Simulation summary

Calculations on the RhPt (101̄0) surface in R3̄m (thickness t = 3.9 Å) with DFT-PBE (remark: doubtful: it includes the strain energy of another functional's geometry) yield a surface energy σ of 2.00 J m⁻².
Calculations on the (010) surface of BaNCSCl in P21/m (4.6 Å film) with DFT-r2SCAN yield a surface energy σ of 0.23 J m⁻².
With DFT-PBEsol, we obtain for the (100) surface of VCoSi in Pnma (6.0 Å film) (remark: doubtful: it includes the strain energy of another functional's geometry) a surface energy σ of 3.44 J m⁻².
Calculations on the (111) surface of Cs2TiCl6 in Fm-3m (17.6 Å film) with DFT-PBE (remark: doubtful: it includes the strain energy of another functional's geometry) yield a surface energy σ of 0.03 J m⁻².
With PBE+rVV10L, we obtain for the ZrTiSi₂ (010) surface in Pmn2₁ (thickness t = 6.7 Å) (remark: doubtful: it includes the strain energy of another functional's geometry) a surface energy σ of 2.67 J m⁻².
With DFT-PBEsol, we obtain for the TeSe (110) surface in P4/mmm (thickness t = 17.2 Å) a surface energy σ of 0.25 J m⁻².
With SevenNet-0+D3(BJ) (machine-learned potential), we obtain for the M'-type YTaO₄ (010) surface (thickness t = 16.3 Å) a surface energy σ of 0.95 J m⁻².
Calculations on the (110) surface of MnZn in Pm-3m (4.2 Å film) with MACE-MPA-0 (machine-learned potential) yield a surface energy σ of 1.26 J m⁻².
Calculations on the (100) surface of orthorhombic MgGeN2 in Pna21 (5.5 Å film) with DFT-PBEsol yield a surface energy σ of 1.65 J m⁻².
With DFT-PBE, we obtain for the WMo₂Si₆ (001) surface in C222 (thickness t = 13.1 Å) (remark: doubtful: it includes the strain energy of another functional's geometry) a surface energy σ of 1.93 J m⁻².
Calculations on the InP (110) surface (thickness t = 10.5 Å) with DFT-PBE yield a surface energy σ of 0.58 J m⁻². In experiments on it, the surface energy is 0.86 J/m² ((110) face, fracture surface energy).
Calculations on the TiC (101̄0) surface in P6₃/mmc (thickness t = 12.4 Å) with DFT-PBEsol yield a surface energy σ of 1.99 J m⁻². In experiments on TiC (Fm-3m), the mean surface energy is 1.19 J/m² (polycrystal).